Computed values

| Formula | Space group | Functional | Computed E_gap [eV] |
|---|---|---|---|
| orthorhombic Zr4HfS10 | Immm | HSE | 0.53 |